Computed values

* R-3 Ba2BiSbO6(11-20)/P63/mmc MoSe2(0001) heterojunction: r2SCAN+rVV10 with HSE06 band edges valence band offset ΔEv (positive if lower in MoSe2) -0.429 eV, conduction band offset ΔEc (positive if lower in MoSe2) 0.871 eV
* Pca21 ZrO2(110)/P-31m SrSb2O6(10-11) heterojunction, coincidence cell 3: r2SCAN+rVV10 with HSE06 band edges valence band offset ΔEv (positive if lower in SrSb2O6) 0.618 eV, conduction band offset ΔEc (positive if lower in SrSb2O6) 1.26 eV
* Pnma SnS(100)/P21/m In6S7(001) heterojunction: r2SCAN+rVV10 with HSE06 band edges valence band offset ΔEv (positive if lower in In6S7) 0.706 eV, conduction band offset ΔEc (positive if lower in In6S7) 1.23 eV
* Cmcm CaSO4(001)/Fd-3m Si(111) heterojunction: r2SCAN+rVV10 with HSE06 band edges valence band offset ΔEv (positive if lower in Si) -4.50 eV, conduction band offset ΔEc (positive if lower in Si) 2.60 eV
* R3m InSe(0001)/P4/nmm NdOCl(001) heterojunction: r2SCAN+rVV10 with HSE06 band edges (remark: 4f levels left out) valence band offset ΔEv (positive if lower in NdOCl) 2.32 eV, conduction band offset ΔEc (positive if lower in NdOCl) -2.50 eV
* P63mc AlN(11-20)/R-3c InBO3(10-11) heterojunction, coincidence cell 2: r2SCAN+rVV10 with HSE06 band edges valence band offset ΔEv (positive if lower in InBO3) 1.33 eV, conduction band offset ΔEc (positive if lower in InBO3) 2.21 eV
* P-3m1 HfSe2(0001) on P63mc ZnS(10-10), fit 3: r2SCAN+rVV10 with HSE06 band edges valence band offset ΔEv (positive if lower in ZnS) 0.457 eV, conduction band offset ΔEc (positive if lower in ZnS) -1.99 eV
* Fm-3m Na2S(111)/P-3m1 CaMg2Sb2(0001) heterojunction: r2SCAN+rVV10 with HSE06 band edges valence band offset ΔEv (positive if lower in CaMg2Sb2) -2.64 eV, conduction band offset ΔEc (positive if lower in CaMg2Sb2) -0.228 eV
* Pna21 MgGeN2(010)/Pmc21 AlGaN2(100) [wurtzite (11-20)] heterojunction: r2SCAN+rVV10 with HSE06 band edges valence band offset ΔEv (positive if lower in AlGaN2) -0.248 eV, conduction band offset ΔEc (positive if lower in AlGaN2) -0.471 eV
* Fm-3m LiBr(100)/I-42d CdGeAs2(100) heterojunction: r2SCAN+rVV10 with HSE06 band edges valence band offset ΔEv (positive if lower in CdGeAs2) -2.67 eV, conduction band offset ΔEc (positive if lower in CdGeAs2) 3.01 eV
* Fm-3m RbCl(100)/Pcca BiGaO3(100) heterojunction: r2SCAN+rVV10 with HSE06 band edges valence band offset ΔEv (positive if lower in BiGaO3) -0.766 eV, conduction band offset ΔEc (positive if lower in BiGaO3) 2.59 eV
* R-3m Ba3V2O8(01-15) on C2/m Al2O3(100): r2SCAN+rVV10 with HSE06 band edges valence band offset ΔEv (positive if lower in Al2O3) -0.744 eV, conduction band offset ΔEc (positive if lower in Al2O3) -2.04 eV
* F-43m ZnSe(110) on P42/nmc Zn3P2(100), fit 2: r2SCAN+rVV10 with HSE06 band edges valence band offset ΔEv (positive if lower in Zn3P2) -0.925 eV, conduction band offset ΔEc (positive if lower in Zn3P2) 0.245 eV
* Fm-3m NaCl(100)/P63/m LaBr3(10-10) heterojunction: r2SCAN+rVV10 with HSE06 band edges valence band offset ΔEv (positive if lower in LaBr3) -0.0372 eV, conduction band offset ΔEc (positive if lower in LaBr3) 2.24 eV
* R-3m NaYS2(10-14)/R-3m NaHoS2(10-14) heterojunction: r2SCAN+rVV10 with HSE06 band edges (remark: 4f levels left out) valence band offset ΔEv (positive if lower in NaHoS2) -0.126 eV, conduction band offset ΔEc (positive if lower in NaHoS2) -0.0544 eV
* F-43m ZnTe(110)/P21/c As2Se3(010) heterojunction: r2SCAN+rVV10 with HSE06 band edges valence band offset ΔEv (positive if lower in As2Se3) 0.666 eV, conduction band offset ΔEc (positive if lower in As2Se3) 0.735 eV